{"compound": "Fe2Co3Ni3", "space_group": "Pmmm", "system": "under uniaxial strain of -1.2% in the [100] direction", "method": "DFT-PBE", "cell volume per atom [Å³/atom]": 11.0}
{"compound": "TaMoS4", "space_group": "P-6m2", "method": "PBEsol+SOC", "calculated energy band gap [eV]": 0.00}
{"compound": "rutile VO2", "space_group": "P42/mnm", "system": "+1.6% biaxial strain in the (100) plane", "method": "DFT-PBE", "total magnetic moment per atom [Bohr magnetons per atom]": 0.33}
{"compound": "PtHgO2", "space_group": "P21/c", "method": "DFT-PBEsol", "hole effective mass (harmonic mean over directions) [m₀]": 0.817}